Simulation summary

Task: estimate the r2SCAN result for Ag diffusion along the coincidence interface of Cu(111) with Ru(0001) (matched at 13:12 surface cells, rotated by 16.1°, Ru strained by -2.7% and -2.7%) (remark: this method missed its lab check; an idealized interface).
Answer: Q ∥ [-101] (incl. any defect formation) 1.55 eV, Q ∥ [1-21] (incl. any defect formation) 1.55 eV, activation energy in the easiest direction minus the bulk value -0.25 eV and lowest grain-boundary diffusion activation energy relative to bulk, including the segregation energy -0.28 eV

Task: estimate the HSE06 result for the S_O–Mg_Si pair in low quartz (SiO2) (charge +1, spin 1/2, about C1 symmetry, nucleus: O with 2 Si at 1.62 Å, 2.95 Å from the atom with the most spin) (remark: this charge is never the stable one).
Answer: ¹⁷O principal hyperfine coupling constant (smallest in magnitude) -6.42 MHz, oxygen-17 hyperfine interaction tensor eigenvalue with the middle absolute value -6.49 MHz, largest-magnitude principal value of the ¹⁷O hyperfine tensor -14.5 MHz and core-polarisation term of the isotropic ¹⁷O HFCC 1.85 MHz

Q: What does RPBE//rev-vdW-DF2 give for the overall reaction ZrBr4(g) + 4 SiH2Cl2(g) = ZrSi2(s) + 2 SiCl2(g) + 4 HBr(g) + 4 HCl(g) (remark: this method missed its lab check, putting depositions too far uphill)?
A: The electronic energy change of the reaction, ΔE is 9.17 eV, the reaction free energy ΔG(T = 200 °C, pi = 1 bar for each gas) is 5.82 eV, the reaction free energy ΔG(T = 300 °C, pi = 1 bar for each gas) is 5.18 eV and the reaction free energy ΔG(T = 400 °C, pi = 1 bar for each gas) is 4.55 eV.

Q: What does HSE06 on r2SCAN geometries give for an In atom (bonded to 6 O at 2.11 to 2.32 Å) in amorphous In-Ga-Zn oxide (In:Ga:Zn = 1:3:6) (defect-free, quenched sample 6) (remark: such values missed their lab check, which had only other elements; a learned potential made the glass; the sign means little, as η is near 1)?
A: The ¹¹⁵In NQCC (C_Q) is -169 MHz.

Q: What does LAK on r2SCAN geometries give for an O vacancy with one H 3.5 Å away (charge 0; as H on metal; the missing O was bonded to 1 Ga and 3 Zn; the metals nearest to the vacant site are Zn at 1.6 Å, Zn at 2.0 Å, Zn at 2.0 Å, Zn at 2.2 Å and Zn at 3.2 Å) in amorphous In-Ga-Zn-O (In:Ga:Zn = 2:1:3) (remark: not checked against measurements; a learned potential made the glass; this form is never the stable one in HSE06)?
A: The standard deviation σ of the entire In, Ga and H hyperfine pattern in ESR is 14.8 mT, the residual In, Ga and H hyperfine-induced ESR width without the dominant nucleus (SD of the full spectrum about its centre) is 12.0 mT and the spin participation ratio (as a fraction of a cell of about 160 atoms) is 0.073.

Task: estimate the rev-vdW-DF2 on r2SCAN+rVV10 geometries result for the reaction Si-O + H2 → Si-H + H-O of one molecule with one Si-O bond in Si4O5N2 (amorphous) (site selected as typical, Si–O distance 1.62 Å, first shell of 3 O and 1 N for the attacked Si and 2 Si for the leaving O, Si–O–Si = 124°) (remark: the same calculation in r2SCAN+rVV10 missed its lab check on reaction energies; a learned potential made the glass; the attacked bond doesn't fully break).
Answer: energy of reaction from the separated gas molecule and glass, negative when energetically favored 1.87 eV

Q: What does r2SCAN+rVV10 give for tetragonal (P42/nmc) ZrO2 with Si on 3.12% of the cation sites and Sn on 3.12% of the cation sites (stress-free, one quasi-random Zr30SiSnO64 cell) (remark: not checked against measurements)?
A: The average ion-clamped dielectric constant ε∞ is 5.02.

Q: What does rev-vdW-DF2 give for HCO on the (211) surface of rhodium precovered with 9.4 CO species per nm² (in-plane cell area 1.07 nm²)?
A: The minimum bond length from adsorbed-species carbon to surface rhodium is 2.10 Å, the minimum bond length from adsorbed-species oxygen to surface rhodium is 2.07 Å, the C–H bond distance in the adsorbate is 1.10 Å and the C–O bond distance in the adsorbate is 1.28 Å.

Task: estimate the PBEsol with a finer k-mesh on r2SCAN+rVV10 geometries result for a short-circuited WN(0001)/ZnO(0001)/WN(0001) capacitor with a wurtzite film and W-terminated electrodes (8 cation planes thick, NiAs-type WN strained to fit the film, single domain) (remark: the same calculation in r2SCAN+rVV10 missed its lab check; an interface reacted; carriers spilled into the film in r2SCAN+rVV10, so barriers and fields reflect a pinned band edge, not the interface; includes any change in the interface's bonding).
Answer: n-type Schottky barrier for P away from the electrode relative to P toward it 1.34 eV

Task: estimate the LDA result for Mg/Nb-codoped HfO2 in the antipolar Pbca phase, 3.12 cation% Mg and 6.25 cation% Nb (unstressed, disorder represented by a single Hf29Nb2MgO64 quasirandom cell) (remark: not checked against measurements).
Answer: computed band-gap energy (counting any defect levels) 3.18 eV

Task: estimate the r2SCAN ΔSCF on r2SCAN+rVV10 geometries result for an O atom (bonded to As and 2 Ga of the surface) of reacted O3 (split into O2 (on As and Ga) and O (on As and Ga)) on clean In0.5Ga0.5As(110) surface (areal coverage of 0.69 per square nanometer) (remark: its lab check passed, but had no case like this; the alloy is an ordered stand-in; other products may be lower).
Answer: O 1s core-level binding energy (CLBE, from the surface's pre-adsorption vacuum level, aligned to one measured peak) 535.56 eV

Task: estimate the PBEsol ΔSCF on r2SCAN+rVV10 geometries result for an I atom (bonded to C, and to 2 Co of the surface) of intact adsorbed EtI on adsorbate-free Co(0001) (areal coverage of 1.19 per square nanometer) (remark: not checked against measurements; at best metastable, as a reacted form is lower).
Answer: core-level I 3d5/2 binding-energy shift (relative to I bonded to C in gaseous EtI, after adding the adsorbate-free surface's work function) -0.76 eV

Q: What does ωB97M-V/SMD//B3LYP-D4 give for the attack of aqueous F⁻, accompanied by NH4⁺, on SiGe (modeled by the SiH2(GeH3)-GeH3 cluster) with rupture of the Si–Ge bond (3 extra explicit H2O, [preassociated etchant] = 1 M, associative mechanism) (remark: this method missed its lab check; no saddle was found, so a constrained structure stands in for it)?
A: The ΔE(TS2, Si–Ge cleavage) relative to separated reactants is 19.0 kJ/mol and the relative electronic energy of TS3 (Si–O bond forming, separated reactants = 0) is 23.1 kJ/mol.

Task: estimate the r2SCAN result for Si diffusion via vacancies in cubic Al [Fm-3m] (substituting for Al, as a complex with a vacant Al site).
Answer: μ(Si) at the transition state 0 Bohr magnetons, relaxation volume at the saddle point -3.0 Å3 and shortest Si-Al interatomic distance at the saddle point 2.52 Å

Q: What does r2SCAN give for interstitial-type O defect near the boundary of a SiO2 layer on Si3N4 (3.0 Å from interface 1 in a-SiO2, bonded to 2 Si for q = 0 and to 2 Si for q = -2) (remark: one site in one model; a metastable level in HSE06; not converged with the cell's size; its depth differs with its charge; the same calculation in HSE06 missed its lab check)?
A: The trap energy ET − EV for the -1/-2 transition, with respect to the a-Si3N4 valence band is 0.93 eV.

Task: estimate the r2SCAN+rVV10 result for a short-circuited TiN(111)/ZrO2(001)/TiN(111) capacitor with a polar Pca2_1 film and Ti-terminated electrodes (8 cation planes thick, rock-salt TiN strained to fit the film, abrupt single-domain model, polarization counted from cubic fluorite, with 1/2 O removed and 1/2 N added for each outermost cation at its top interface, polarized away from the top interface, at the interface that the polarization points away from) (remark: not checked against measurements).
Answer: maximum O–cation rumpling at the film's termination (positive for O outward) 1.65 Å

Task: estimate the r2SCAN+rVV10 on rescaled rev-vdW-DF2 geometries result for tungsten incorporated at one Al lattice site 5.7 Å beneath the NiAl(100) surface (Al-terminated) (remark: the same calculation in rev-vdW-DF2 missed its lab check on pure metals; the clean slab may be magnetic).
Answer: substitutional energy of W at the Al site (μ_W and μ_Al from the pure solids) 2.68 eV

Q: What does r2SCAN-D4/SMD//B3LYP-D4 give for the cleavage of the Si–Si bond in the Si cluster model Si(SiH3)(OH)2-SiH3 by aqueous HF2⁻ (4 additional explicit water molecules, 1 M etchant, associative mechanism) (remark: this method missed its lab check)?
A: The free energy of activation ΔG_act (25 °C, max. rise from reactants or any prior minimum) is 45.2 kJ/mol and the log10 k (Eyring, per bond, k in s⁻¹, 25 °C, 1 M etchant) is 4.9.

Task: estimate the HSE06-D3(BJ)//r2SCAN+rVV10 result for the etch step (*Si)2SiI2 → the surface without it + SiI2(g) (SiI2 leaving; once the site has reacted with 1 HI) on Si(111) surface with each topmost Si atom bonded to one H atom (simulation cell of 1.15 nm²) (remark: r2SCAN+rVV10 missed its lab check on desorption).
Answer: reaction energy ΔE with the products at infinite separation 3.37 eV

Q: What does ωB97M-V//ωB97X-D3(BJ) give for the gas-phase dissociative electron attachment e⁻ + NbO(OH)(OiPr)2 → NbO(OH)(OiPr)⁻ + OiPr (remark: not checked against measurements)?
A: The thermodynamic energy threshold E_thr at 0 K is 3.75 eV.

Q: What does RPBE//rev-vdW-DF2 give for the reaction Al(dmap)I2* → AlI2* + dmap* on Al/Cu-terminated η2-CuAl(001) (axes b < c < a) (dmap: 1-dimethylamino-2-propoxide)?
A: The intrinsic activation energy of the surface step, from the adsorbed reactant is 0.71 eV and the transition-state energy relative to the gas-phase reactant is -0.01 eV.

Q: What does PBEsol give for Mn substituting for Si at the coincidence interface of C54 TiSi2(001) with Ti-terminated TiN(111) (one solute atom per 1.38 nm², matched at 7:19 surface cells, rotated by 4.2°, TiN strained by -3.1% and -3.6%, with a the shortest axis and c the longest) (remark: not checked against measurements; an idealized interface, with no sites tried inside the TiN; may depend strongly on the coverage; the host has moments that may be an artifact; the interface was relaxed in a higher electronic state; the solute relaxes over 1 Å off that site)?
A: The E_seg,min (from a substitutional site in bulk TiSi2, negative if bound) is -1.74 eV.

Q: What does rev-vdW-DF2 give for a bilayer of ZrSSe (Se-Zr-S from the bottom) on HfSe2 in AbC BaC stacking (sites lettered from the bottom, anions in capitals, strained to a common lattice) (remark: not checked against measurements)?
A: The electrostatic potential step Δφ across the slab (vacuum above minus below) is -83.1 mV, the in-plane rigid-layer mode frequency is 13.9 cm⁻¹ and the interlayer breathing mode frequency in the rigid-layer approximation is 31.5 cm⁻¹.

Task: estimate the ωB97M-V//ωB97X-D3(BJ) result for the gas-phase dissociation Ni(dmap)⁺ → Ni + dmap⁺ (rearranged) (dmap: 1-dimethylamino-2-propoxo) (remark: not checked against measurements; the double hybrid and the other functionals disagree).
Answer: 0 K dissociation energy 1.62 eV

Q: What does optB88-vdW//rev-vdW-DF2 give for (CH3)2NNH2 on the (111) surface of iridium precovered with 2.9 PF3 species per nm² (in-plane cell area 1.03 nm²) (remark: the same calculation in rev-vdW-DF2 missed its lab check on clean surfaces)?
A: The adsorption energy E_ads (negative = bound) is -2.05 eV and the coverage-induced change in adsorption energy from the clean surface (positive if weaker) is -0.22 eV.

Task: estimate the TASK result for interstitial hydrogen close to the interface of Al2O3 with the (0001) face of 4H-SiC (Al2O3/4H-SiC(000-1) C-face interface 2, 2.4 Å into the amorphous Al2O3, neighbours 1 O at q = +1 and 2 Al at q = -1) (remark: one site in one model; its depth differs with its charge; the same calculation in HSE06 missed its lab check).
Answer: (+1/-1) charge transition level above the VBM of 4H-SiC 1.20 eV

Q: What does ωB97M-V//ωB97X-D3(BJ) give for the gas-phase dissociation FeCpMe(CO)2 → FeCpMe(CO) + CO (remark: not checked against measurements)?
A: The bond dissociation energy at 0 K is 1.10 eV.

Task: estimate the LAK ΔSCF on r2SCAN geometries result for a Mo atom (bonded to 1 H at 1.81 Å and 10 Mo at 2.61 to 3.28 Å; bonded to the added H; in the electrode's outer plane) at interstitial H (1.6 Å into the monoclinic HfO2(010) from the electrode's outer plane) in a stack of monoclinic HfO2(010) between Mo(110) electrodes with 5.6 more O per nm² (remark: atoms' shifts narrowly missed their lab check; one small model of the interface).
Answer: Mo 3d5/2 BE (vs. EF, calibrated to one measured line) 227.90 eV and Mo 3d core-electron binding energy (CEBE) minus its mean inside the electrode without the defect -0.29 eV

Task: estimate the DD-r2SCAN + one-dimensional multiphonon theory with HSE06 coupling result for F on O's site in HfZrO4 [Pc] (on the O site with 1 Hf + 2 Zr neighbours at a mean 2.11 Å, net spin 1 μB at charge 0 and 0 μB at charge -1) (remark: a lower electronic state was found; such values missed their lab check badly, and real capture can be far faster).
Answer: direct nonradiative multiphonon electron capture cross section at T = 300 K, initial charge state 0 3.1e-15 cm²

Task: estimate the PBEsol on r2SCAN+rVV10 geometries result for the Pt(111)/w-AlN(0001)/Pt(111) capacitor in short circuit (8 cation planes thick, fcc Pt strained to fit the film, abrupt single-domain model, with 1/3 N removed for each outermost cation at its top interface) (remark: not checked against measurements; an electrode reconstructed; such voltages were far off in lab checks, mostly with the wrong sign).
Answer: built-in bias Vbi (TE minus BE electron barrier, D = 0) -1.19 V

Task: estimate the r2SCAN + T-matrix and Boltzmann transport result for the point defect Mn_i in sapphire (Al2O3) (q = +3, S = 2/2, n_def = 1×10²⁰ cm⁻³, without phonon–carrier scattering, orientational average) (remark: this method missed its lab check on dopants that give free carriers; the defect's scattering is probably a little low; leaves out scattering by the defect's spin or reorientation).
Answer: κ_lat(200 K) 46.8 W/mK, κ_lat(400 K) 21.3 W/mK and κ_lat(600 K) 14.7 W/mK

Task: estimate the r2SCAN+rVV10 result for Hf0.5Zr0.5O2 in the antipolar Pbca structure with a cation-site Ce doping level of 12.5% (polar-phase (111) in-plane lattice, ε∥ = 0%, this phase in its lowest-energy epitaxial orientation, single quasirandom Hf14Zr14Ce4O64 supercell) (remark: not checked against measurements).
Answer: energy relative to the polar orthorhombic Pca2_1 film -6.1 meV per formula unit